Simulation summary

Task: estimate the r2SCAN meta-GGA result for YInGa<sub>2</sub> (No. 123).
Answer: net magnetic moment μ 0.00 μB per atom

Q: What does r2SCAN meta-GGA give for RbScPb (No. 129)?
A: The volumetric mass density is 4.94 g cm⁻³, the ΔE vs. competing phases is 15 meV/atom and the atomization energy per atom is 2.93 eV atom⁻¹.

Q: What does HSE06 hybrid DFT give for GeSb<sub>2</sub>I<sub>2</sub> (No. 166)?
A: The calculated direct gap E<sub>g</sub>^dir is 1.27 eV.

Q: What does r2SCAN meta-GGA give for RhBe (P213)?
A: The calculated band gap is 0.00 eV.

Task: estimate the r2SCAN meta-GGA result for PrAcO<sub>2</sub>Te (No. 129).
Answer: volumetric mass density 7.52 g cm⁻³ and ΔE vs. competing phases 9 meV/atom

Q: What does r2SCAN+rVV10, harmonic give for Ca<sub>2</sub>LuAgSe<sub>4</sub> (No. 65) (element: Ag)?
A: The lowest optical phonon frequency ω<sub>opt</sub>(Γ) in r2SCAN (< 0 if imaginary) is 26 cm^-1, the frequency of the top phonon branch at Γ at the r2SCAN level, ignoring LO-TO splitting is 248 cm^-1, the r2SCAN frequency of the softest cell-doubling mode (imaginary shown as negative) is 22 cm^-1, the largest imaginary phonon frequency (r2SCAN, given as negative, 0 if none) is 0 cm^-1, the upper limit of the r2SCAN phonon spectrum is 260 cm^-1 and the centre of gravity of the r²SCAN vibrational density of states is 130 cm^-1.

Task: estimate the r2SCAN+rVV10 result for RbNaTiO<sub>3</sub> (No. 15).
Answer: volumetric mass density 3.86 g cm⁻³, ΔE vs. competing phases -20 meV/atom and atomization energy per atom 5.28 eV atom⁻¹

Q: What does r2SCAN meta-GGA give for Rb2ScReO6 (Fm-3m) (remark: without LO-TO splitting)?
A: The highest phonon wavenumber at q = 0 (without LO–TO splitting) is 851 cm^-1.

Q: What does r2SCAN+rVV10 give for Li<sub>3</sub>NbS<sub>4</sub> (No. 221)?
A: The mean atomic volume is 15.4 Å³/atom.

Task: estimate the r2SCAN meta-GGA result for elpasolite K<sub>2</sub>NaAlF<sub>6</sub>.
Answer: volumetric mass density 3.05 g cm⁻³, ΔE vs. competing phases -47 meV/atom and atomization energy per atom 4.64 eV atom⁻¹
In the lab, it shows a density of 3.002 g/cm³ (elpasolite, calculated from X-ray cell).

Q: What does r2SCAN+rVV10 give for Tl<sub>3</sub>SeI (No. 63)?
A: The DOS effective mass of electrons m<sub>de</sub> is 0.51 m₀, the lightest principal electron mass is 0.24 m₀, the maximum directional electron effective mass is 0.44 m₀, the vertical energy gap from the conduction band edge to the next band up is 1.03 eV, the m*<sub>DOS</sub>,h is 0.43 m₀ and the smallest principal effective mass of holes is 0.12 m₀.

Task: estimate the r2SCAN meta-GGA result for NaMnCdGe<sub>2</sub> (No. 11).
Answer: rms Fermi velocity 4.85 10⁵ m/s

Task: estimate the r2SCAN+rVV10 result for RaMo<sub>3</sub>Te<sub>3</sub> (No. 176).
Answer: net magnetic moment μ 0.00 μB per atom

Q: What does r2SCAN+rVV10 give for Tl<sub>4</sub>CdBr<sub>6</sub> (No. 229)?
A: The max. Brillouin FOM (n⁷p²/ρv) is 623 10⁻⁹ m² s/kg, the dn_avg/dP is 65.65 10⁻³ per GPa, the highest photoelastic stress coefficient is 22.28 per TPa and the maximum acousto-optic figure of merit M<sub>2</sub> for longitudinal waves is 115.63 10⁻¹⁵ s³/kg.

Q: What does r2SCAN meta-GGA give for MgTiO<sub>2</sub> (No. 160)?
A: The net magnetic moment μ is 0.00 μB per atom.

Q: What does r2SCAN meta-GGA give for SrCaPb2S4 (P4/nmm)?
A: The formation energy is -1.55 eV atom⁻¹.

Q: What does r2SCAN meta-GGA give for Lu<sub>2</sub>PBr (No. 166)?
A: The mean atomic volume is 23.0 Å³/atom.

Task: estimate the r2SCAN+rVV10 result for Bi<sub>2</sub>GeTe<sub>4</sub> (No. 166).
Answer: static dielectric constant ε<sub>0</sub> 420.5

Task: estimate the r2SCAN meta-GGA result for LiSb<sub>2</sub> (No. 225).
Answer: mean atomic volume 24.2 Å³/atom

Task: estimate the HSE06+D3 result for CsSn2Br5 (I4/mcm).
Answer: formation energy -1.17 eV atom⁻¹

Task: estimate the r2SCAN with independent particles and HSE06's gap, at 589 nm result for AgMgF5 (C2/c).
Answer: optical birefringence at λ = 589 nm (provided ħω is below the direct bandgap) 0.538 and index of refraction at λ = 589 nm (if hν is below the direct bandgap) 2.04

Q: What does r2SCAN meta-GGA give for LiTaOF4 (Cc)?
A: The mean atomic volume is 13.2 Å³/atom.

Q: What does r2SCAN meta-GGA give for Ba<sub>3</sub>SnH<sub>2</sub> (No. 63)?
A: The calculated band gap is 0.23 eV.

Q: What does phonons alone in r2SCAN, at 300 K give for RbOs<sub>2</sub>P<sub>2</sub> (No. 139)?
A: The electron mean free path λ at 300 K (r2SCAN) is 9.5 nm.